Simulation summary

indium gallium zinc oxide (InGaZnO4) [P2/m, no. 10], missing zinc atom, Ga and Zn ordered in rows, charge -1, spin 1/2, about Cs symmetry, nucleus: In with 6 O at 2.14 to 2.21 Å, 3.98 Å from the atom with the most spin by DFT-HSE06 (remark: this charge is never the stable one) → e²Qq/h of ¹¹⁵In 154 MHz, η 0.56, net spin within the atom's Voronoi cell 0.000 electrons, integrated s spin density inside the atomic PAW sphere -0.001 electrons
bixbyite In2O3 [Ia-3], Ge on In's site next to interstitial F, charge +1, spin 1/2, on the In site with 6 O at a mean 2.18 Å, about C1 symmetry, nucleus: In with 6 O at 2.10 to 2.37 Å, 2.37 Å from the atom with the most spin by DD-PBE0 on HSE06 geometries (remark: a lower, rearranged state exists) → e²Qq/h of ¹¹⁵In -197 MHz, net spin within the atom's Voronoi cell -0.003 electrons